Simulation summary

We ran r2SCAN on ScAuO2 (P63/mmc) and found that its B/G is 3.40, its P-wave velocity VP is 5.03 km s⁻¹, its vt is 2.31 km s⁻¹, its average sound velocity is 2.61 km s⁻¹, its Debye temp. is 324 K and its amorphous limit of the lattice thermal conductivity is 0.93 W/(m·K).